Calculations on an O atom (neighbours Ga at 1.87 Å (which has 3 O), In at 2.09 Å (5 O), In at 2.13 Å (6 O); 2.33 Å from the defect) at an O vacancy (charge +1; the missing O was bonded to 2 In and 1 Ga; nearest metals Ga at 1.3 Å, In at 2.3 Å, In at 3.0 Å, Zn at 3.1 Å and Zn at 3.6 Å) in amorphous InGaZnO4 cooled from the melt at 270 K/ps with LAK on r2SCAN geometries (remark: not checked against measurements; a learned potential made the glass; it may ionize in a larger cell; this form is never the stable one in HSE06) yield a contact hyperfine parameter for O-17 of -60.9 MHz, a smallest-magnitude principal component of the oxygen-17 hyperfine interaction of -53.2 MHz, a principal value of A(¹⁷O) with the second-largest magnitude of -53.5 MHz and a largest-magnitude principal component of the oxygen-17 hyperfine interaction of -76.1 MHz.